monoclinic β-Ga2O3 (C2/m) with 1.67% of the Ga atoms replaced by Nb (6.3×10²⁰ cm⁻³), periodically repeated neutral dopants, site with 6 O neighbors and point symmetry m, r2SCAN lattice constants of the pristine host, no SOC by LAK on r2SCAN geometries (remark: not checked against measurements; dopant states pin the Fermi level, so the carrier count is an estimate) => mean energy of the lowest majority-spin Nb d level in the conduction band (above the valence band edge) 3.99 eV, bottom of the lowest majority-spin Nb d level in the conduction band (above the valence band edge) 3.98 eV, top of the lowest majority-spin Nb d level in the conduction band (above the valence band edge) 4.00 eV, filling of the lowest majority-spin Nb d level in the conduction band 18 %, share on Nb of the lowest majority-spin Nb d level in the conduction band 77 %